Formula & Symmetry & Case & Method & Remark & Result \\
\hline
Si3 Sn1(11-20) slab & #160 & H-capped slab of thickness 8.1 Å & HSEsol & - & computed band gap 1.71 eV \\
Ni2 Pd1 Pt1 Si2(11-20) slab & #156 & 7.7 Å thick & GGA-PBEsol & doubtful: it includes the strain energy of another functional's geometry & surface energy 1.81 J/m2 \\
iron rhodium & - & slab model of the (110) surface, around 10 angstroms thick, outermost iron swapped out for aluminum & GGA-PBE & - & density of states within about 0.2 eV of the Fermi level 0.773 states/eV per atom; spin polarisation near the Fermi level -46.96 %; largest spin moment on one atom 3.205 μB \\
Ba1 Tl2 & #194 & - & DFT-LDA & doubtful & density of states within about 0.2 eV of the Fermi level 0.183 states/eV per atom \\
Hg2 S1 Se1 & #115 & - & GGA-PBEsol & - & energy of mixing from HgS and HgSe in the F-43m structure 4.831 meV/atom \\
Ga3AsSb2 & P3m1 & Sn substituting for Ga (next to 4 Sb), 1 in 12 & SevenNet-l3i5 (machine-learned potential) & - & substitution energy 0.60 eV \\
Au1 Pd1(10-10) slab & #166 & 4.1 Å thick & PET-OMAD-S (machine-learned potential) & - & surface energy 1.50 J/m2 \\
MgZnGeS4 & Imma & - & DFT-LDA & - & volume 19.0 Å³/atom \\
Si2GeN4 & P21/m & O substituting for N (site 2 of 4), 1 in 16 & GGA-PBE & - & substitution energy 0.59 eV \\
Ge1 Pd1 Pt1 Si1(100) slab & #31 & 3.6 Å thick & GGA-PBE & - & work function 4.74 eV \\
NiAs-type VP & P63/mmc & (10-10) surface, 13.4 Å film & r2SCAN meta-GGA & - & density of states within about 0.2 eV of the Fermi level 0.842 states/eV per atom \\
ZrSn4S8Se2 & P3m1 & Bi substituting for Sn (site 4 of 4), 8.33% Bi & PBE+D3(BJ) & - & lattice constant a 3.704 Å; lattice constant c 29.27 Å; mean distance from the doped site to its 6 nearest neighbours 2.782 Å; change in volume per atom 0.902 % \\
As1 Br1 Zr1 & #156 & free-standing 2D crystal, 3 layers thick & PBE+D3(BJ) & - & cleavage energy 0.47 J/m2 \\
Ge3 Si2 Sn1(100) slab & #119 & H-capped slab of thickness 8.2 Å & HSEsol & - & computed band gap 1.48 eV \\
B1 Mg1 Na1 O3 & #15 & Si substitutional on B, substitution level 1/6 & PBE+D3 & - & net spin moment of the cell 1 μB; largest spin moment on one atom 0.662 μB \\
Hf2Ni2SiGe & P-4m2 & - & r2SCAN meta-GGA & doubtful: it includes the strain energy of another functional's geometry & energy of mixing from HfNiSi and HfNiGe in the F-43m structure -0.225 meV/atom \\